DFT results

rhombohedral PdCoO2(0001) on rhombohedral MgB9N(0001); r2SCAN+rVV10 (remark: this method failed a lab check: work of separation); W_sep 5.39 J m⁻²
L10 MnPt(110) on hexagonal GaS(0001); r2SCAN+rVV10 (remark: this method failed a lab check: work of separation); W_sep 0.73 J m⁻²
orthorhombic ZrPtGe(001) on rhombohedral InSe(0001); r2SCAN+rVV10 (remark: this method failed a lab check: work of separation); W_sep 0.90 J m⁻²
Pm-3m Pd3Sn(100) on Im-3m Mo(100); r2SCAN+rVV10; W_sep 4.03 J m⁻²; d_min (film–substrate) 2.52 angstrom; Φ(Pd3Sn) − Φ(Mo) 0.98 eV
Pnma YScO3(100) on P4/nmm CaHCl(001); r2SCAN+rVV10; W_sep 0.35 J m⁻²; d_min (film–substrate) 2.57 angstrom; interface dipole (ID) -0.22 eV
Pt(111) on a LiF(001) (rock salt type) substrate; r2SCAN+rVV10 (remark: this method failed a lab check: a work of adhesion's change between two substrates); W_sep 0.46 J m⁻²; W_ad (capped at 2γ_metal) 0.46 J m⁻²; θ_c 141 degrees
Fm-3m Pt(100) on P-1 HfZrO4(101) [baddeleyite (-101)]; r2SCAN+rVV10 (remark: this method failed a lab check: work of separation); W_sep 1.63 J m⁻²
Pm-3m NiAl(110) on Fm-3m Cu(110); r2SCAN+rVV10; W_sep 3.12 J m⁻²; d_min (film–substrate) 2.37 angstrom; Φ(NiAl) − Φ(Cu) 0.40 eV
tetragonal HfSiS(001) on tetragonal CdZnTe2(100) [zincblende (110)]; r2SCAN+rVV10 (remark: this method failed a lab check: work of separation); W_sep 0.25 J m⁻²
Fm-3m TiN(100) on P4/mmm NbIr(101); r2SCAN+rVV10; W_sep 2.99 J m⁻²; d_min (film–substrate) 2.24 angstrom; Φ(TiN) − Φ(NbIr) -1.57 eV
hexagonal MoSe2(0001) on rhombohedral Ga2O3(0001); r2SCAN+rVV10; W_sep 0.46 J m⁻²; d_min (film–substrate) 2.88 angstrom; interface dipole (ID) -0.77 eV
hexagonal Ti2AlC(0001) on perovskite NdScO3(100); r2SCAN+rVV10 (remark: this method failed a lab check: work of separation); W_sep 2.44 J m⁻²
rhombohedral Bi2Se3(0001) on orthorhombic Ag5SbS4(110); r2SCAN+rVV10; W_sep 0.25 J m⁻²; d_min (film–substrate) 2.80 angstrom; interface dipole (ID) -0.06 eV
tetragonal Ca2ZnN2(001) on TiO2(112) (I41/amd); r2SCAN+rVV10; W_sep 0.93 J m⁻²; d_min (film–substrate) 2.42 angstrom; interface dipole (ID) -3.58 eV
Fm-3m Ar(111) on R3m MoS2(0001); r2SCAN+rVV10; W_sep 0.15 J m⁻²; d_min (film–substrate) 3.68 angstrom; interface dipole (ID) -0.09 eV
P6422 TaSi2(0001) on P4/nmm LaSF(001); r2SCAN+rVV10 (remark: this method failed a lab check: work of separation); W_sep 1.37 J m⁻²
In(101) on a ZnTiO3(0001) (ilmenite type) substrate; r2SCAN+rVV10 (remark: this method failed a lab check: a work of adhesion's change between two substrates); W_sep 0.83 J m⁻²; W_ad (capped at 2γ_metal) 0.83 J m⁻²; θ_c 52 degrees
rhombohedral GeTe(11-20) on cubic ZnS(110); r2SCAN+rVV10; W_sep 0.27 J m⁻²; d_min (film–substrate) 2.65 angstrom; interface dipole (ID) -0.32 eV
I4/mmm Ba2ZrO4(001) on F-43m TiCoSb(100); r2SCAN+rVV10; W_sep 1.41 J m⁻²; d_min (film–substrate) 1.85 angstrom; interface dipole (ID) -2.06 eV
tetragonal XeF2(110) on orthorhombic YAlO3(001); r2SCAN+rVV10; W_sep 0.54 J m⁻²; d_min (film–substrate) 2.35 angstrom; interface dipole (ID) -0.72 eV
orthorhombic CuTe(001) on X1-La2SiO5(10-1); r2SCAN+rVV10 (remark: this method failed a lab check: work of separation); W_sep 0.34 J m⁻²
In(101) on C-ended WC(0001) (tungsten carbide structure); r2SCAN+rVV10; W_sep 2.89 J m⁻²; W_ad (capped at 2γ_metal) 1.03 J m⁻²; θ_c 0 degrees; interfacial spacing d 1.68 angstrom
Fd-3m MgCu2(110) on R-3m KDyS2(10-14); r2SCAN+rVV10 (remark: this method failed a lab check: work of separation); W_sep 1.10 J m⁻²
tetragonal AlInAs2(112) [zincblende (110)] on cubic CdSe(110), fit 2; r2SCAN+rVV10; W_sep 1.26 J m⁻²; closest approach of atoms across the junction 2.45 angstrom; interfacial dipole step Δ_dip -0.07 eV
orthorhombic Ni2Ge(001) on Ruddlesden-Popper Ba2ZrS4(001); r2SCAN+rVV10 (remark: this method failed a lab check: work of separation); W_sep 1.48 J m⁻²
R-3m RbNdS2(0001) on P-62m CaP(10-10); r2SCAN+rVV10; W_sep 0.37 J m⁻²; d_min (film–substrate) 3.26 angstrom; interface dipole (ID) -0.54 eV
tetragonal CdSnP2(100) on hexagonal InN(11-20); r2SCAN+rVV10; W_sep 1.35 J m⁻²; d_min (film–substrate) 1.74 angstrom; interface dipole (ID) 0.17 eV
monoclinic Y2GeO5(20-1) on rhombohedral ZrCl2(0001); r2SCAN+rVV10; W_sep 0.27 J m⁻²; d_min (film–substrate) 2.75 angstrom; interface dipole (ID) 0.26 eV
hexagonal InGaO3(0001) on monoclinic Ta2O5(100); r2SCAN+rVV10; W_sep 1.22 J m⁻²; d_min (film–substrate) 1.86 angstrom; interface dipole (ID) 0.68 eV
tetragonal HgCdTe2(001) [zincblende (100)] on trigonal La2O3(0001); r2SCAN+rVV10; W_sep 0.37 J m⁻²; d_min (film–substrate) 2.47 angstrom; interface dipole (ID) 0.52 eV
tetragonal AlGaAs2(112) [zincblende (110)] on tetragonal AgInS2(110), fit 2; r2SCAN+rVV10; W_sep 1.49 J m⁻²; closest approach of atoms across the junction 2.27 angstrom; interfacial dipole step Δ_dip -0.15 eV
Cu(111) on a Sr-terminated SrMoO3(001) (cubic perovskite type) substrate; r2SCAN+rVV10; W_sep 1.35 J m⁻²; W_ad (capped at 2γ_metal) 1.35 J m⁻²; θ_c 106 degrees